Li$_2$Cu$_5$S$_5$ (R3m) (treated as non-magnetic) was studied in r2SCAN, where its mass per unit volume equals 4.35 g/cm³, its energy of cohesion equals 3.69 eV per atom and its DOS at the Fermi level equals 0.631 per eV per atom.